First-principles data

Formula  Case  Functional  Remark  Franck–Condon (vertical) charge transition level, -1 → -2, above the Si0.75Ge0.25 valence band edge [eV]  Relaxation energy after the vertical transition from charge -1 to -2 [eV]  Franck–Condon (vertical) charge transition level, -2 → -1, above the Si0.75Ge0.25 valence band edge [eV]  Relaxation energy after the vertical transition from charge -2 to -1 [eV]  Offset ΔQ of the potential energy minima in the configuration coordinate diagram, -1/-2 [amu^½ Å]
near-interface V_Si in a SiO2/Si0.75Ge0.25(001) stack (Si0.75Ge0.25 strained to Si)  7.8 Å into the Si0.75Ge0.25 from interface 1, at a site bonded to 1 Ge + 3 Si  HSE06  one site in one model; this method missed its lab check; includes rebonding  1.03  0.31  0.59  0.12  4.3